[r2SCAN+rVV10] NbBO4(110) with a MgH2(101) overlayer: potential step due to the interface dipole = -2.04 eV
[r2SCAN+rVV10] CoSb3(110) with a TiSb2(101) overlayer: potential step due to the interface dipole = -0.03 eV
[r2SCAN+rVV10] GaSb(100) with a NbIr(110) overlayer: potential step due to the interface dipole = 0.17 eV
[r2SCAN+rVV10] BiTaO4(100) with an YCu5(10-10) overlayer: potential step due to the interface dipole = 0.06 eV
[r2SCAN+rVV10] SiO2(101) [P41212] with a Cu3Sn(100) overlayer: potential step due to the interface dipole = 0.34 eV
[r2SCAN+rVV10] InAs(110) with a PtGe2(101) overlayer: potential step due to the interface dipole = -0.18 eV
[r2SCAN+rVV10] WSe2(0001) with a tetragonal BaTiO3(100) overlayer: potential step due to the interface dipole = 0.37 eV
[r2SCAN+rVV10] P63/mmc Mg(0001) on C2/c CaAl4O7(11-1): potential step due to the interface dipole = -0.07 eV
[r2SCAN+rVV10] BaSb2O6(10-11) with a HfO2(010) [Pbca] overlayer: potential step due to the interface dipole = 1.10 eV
[r2SCAN+rVV10] P63/mmc Ti2AlN(0001) on P-43m Cu3NbS4(110): potential step due to the interface dipole = -0.66 eV
[r2SCAN+rVV10] ZnAl2O4(111) with a Sn(100) overlayer: potential step due to the interface dipole = -0.68 eV
[r2SCAN+rVV10] Si2N2O(100) with a Fe(110) overlayer: potential step due to the interface dipole = -0.21 eV